Simulation summary

Crystal; Space group; Case; Functional; Remark; Result
rhombohedral GdInO3; R-3c; -; r²SCANh; -; magnetic moment 1.40 μ_B/atom
orthorhombic La2Ir2Ni; Immm; +4.5% (001) biaxial strain; DFT (PBEsol); without LO-TO splitting; highest optical phonon frequency at Γ 177 1/cm
orthorhombic ordered Zn0.25Hg0.75Se0.5Te0.5; Cmm2; -; DFT-LDA; without LO-TO splitting; highest optical phonon frequency at Γ 227 1/cm
rhombohedral ordered AlAs0.5Sb0.5; R3m; -; DFT (PBEsol); -; effective mass of electrons 0.10 m_e
cubic Pd3Ag; Pm-3m; -1.5% (001) biaxial strain; MN12-SX; -; computed electronic band gap 0.00 eV
monoclinic ordered Sn0.125Si0.375Ge0.5; Pm; -; DFT (PBEsol); -; lowest Γ-point phonon frequency excluding acoustic modes (imaginary reported as negative) 65.06 1/cm
rhombohedral ordered NiZr0.5Ti0.5O3; R3; -; HSE06 hybrid DFT; -; magnetic moment 0.40 μ_B/atom
monoclinic ordered CaHf0.5Zr0.5O3; C2/m; -; HISS+SOC; -; cell volume per atom 12.5 Å³/atom
monoclinic TaWMo2; C2/m; -; EAM (force field); -; cell volume per atom 16.2 Å³/atom
Zr5MoN6; P-6m2; -; HSEsol; -; N(E) within ~0.4 eV of E_F 0.318 states/eV per atom
trigonal SrAl2C2; P-3m1; -; r2SCAN meta-GGA; -; computed smallest direct gap 1.662 eV
InAl4Sb5; Imm2; -; r²SCAN+SOC; -; computed electronic band gap 1.17 eV